DFT results

crystal; system; theory; longest Cl-Si bond length within the adsorbate [Å]; Si-Si bond length within the adsorbate [Å]
Si2Cl6 adsorbed on Si-terminated Mo3Si(110) precovered with 5.2 I per nm²; 1.35 nm² cell; rev-vdW-DF2; 2.06; 2.34